r²SCAN run on La4Co3RhGe4 in #111 finished: net magnetic moment μ = 0.07 μ_B/atom
r²SCAN run on ZrNb3C4 in R-3m finished: crystallographic density Dx = 7.44 g/cc, energy relative to the most stable decomposition products = 9 meV per atom, cohesive energy = 7.67 eV atom⁻¹, density of states at the Fermi level = 0.34 per eV per atom